{"formula": "Ru3Ir2Cu2", "sg": "No. 166", "xc": "PBEsol", "bulk modulus [GPa]": 288}
{"formula": "PbO", "sg": "No. 216", "xc": "r²SCAN+rVV10", "computed band gap [eV]": 0.53, "lab value": "PbO (α-PbO litharge, tetragonal, P4/nmm): band gap = 1.92 eV"}
{"formula": "Ca3SeO6", "sg": "No. 148", "xc": "SevenNet-l3i5 (machine-learned potential)", "remark": "without LO-TO splitting", "highest zone-center phonon frequency [cm⁻¹]": 678}
{"formula": "Pt3TaTeSe7", "sg": "Pm", "xc": "HSE06+D3(BJ)", "density of states within about 0.4 eV of the Fermi level [states/eV per atom]": 0.292}